Simulation summary

Q: What does r²SCAN+rVV10 give for the hafnium tantalum selenide HfTaSe in No. 129?
A: The net magnetic moment μ is 0.00 μB/atom.

Task: estimate the DFT (r2SCAN) result for the Ba-Ag-Al compound Ba2Ag6Al11 in No. 166.
Answer: ΔH_f -0.17 eV per atom

Task: estimate the r²SCAN+rVV10 result for pertechnetyl fluoride (TcO3F) in No. 14.
Answer: density 4.21 g/cm3, energy relative to competing phases -10 meV per atom and energy of cohesion 4.83 eV per atom

Q: What does r²SCAN+rVV10 give for LiCu3Tc2O6 in P-1?
A: The density is 6.27 g/cm3, the energy relative to competing phases is 11 meV per atom and the energy of cohesion is 5.04 eV per atom.

Q: What does spin-polarised G₀W₀@HSE06 (with PBEsol+U's spin-orbit coupling added) give for the sodium nickel platinum oxide Na3Ni3PtO8 in No. 12 (start: HSE06)?
A: The QP band gap E_g (G0W0/HSE06, with SOC) is 1.75 eV, the exchange splitting of the conduction band minimum from G0W0 on top of HSE06 including spin-orbit coupling is 0.57 eV and the offset of the lowest unoccupied d level above the conduction band edge from HSE06-based G₀W₀ including spin-orbit coupling is 0.00 eV.

Task: estimate the r²SCAN+U result for delafossite AgFeO2 in R-3m.
Answer: density 6.51 g/cm3 and energy relative to competing phases -30 meV per atom
In experiments on it, the density is 6.39 g/cm³ (delafossite, single crystal, Berman balance in toluene).

Q: What does r²SCAN+U give for the sodium cobalt oxide NaCo2O4 in No. 2?
A: The ΔH_f is -1.33 eV per atom.

Q: What does DFT-PBE give for the Ti-V-In compound Ti2VIn in No. 131?
A: The V/N is 17.4 Å³/atom.

Q: What does Slack's formula on r²SCAN+rVV10's elastic constants give for the silver gold sulfide Ag3Au5S4 in No. 2?
A: The κ_lat at 300 K from Slack's equation is 0.1 W/m·K.

Task: estimate the DFT (r2SCAN) result for colquiriite-type LiCaVF6 in No. 163 (element: Li).
Answer: energy above the convex hull with all lithium removed -5 meV per atom

Task: estimate the DFT (r2SCAN) result for the Cs-Pt-Pb compound CsPt3Pb in No. 59.
Answer: density 11.12 g/cm3, energy of cohesion 4.29 eV per atom and density of states at the Fermi level 0.68 per eV per atom

Q: What does DFT (r2SCAN) give for the sodium lithium aluminum hydride NaLi2AlH6 in No. 4?
A: The net magnetic moment μ is 0.00 μB/atom.

Task: estimate the PBE0 result for TaIrSn in F-43m.
Answer: net magnetic moment μ 0.00 μB/atom

Task: estimate the DFT (r2SCAN) result for the potassium silver oxide KAgO2 in No. 47.
Answer: density 4.75 g/cm3, energy relative to competing phases -46 meV per atom and energy of cohesion 3.13 eV per atom

Q: What does r²SCAN+D3 give for MgGa2Se4 in Pc?
A: The density is 4.54 g/cm3 and the energy relative to competing phases is -2 meV per atom.

Task: estimate the DFT (r2SCAN) result for HfMn2 in P63/mmc.
Answer: net magnetic moment μ 0.00 μB/atom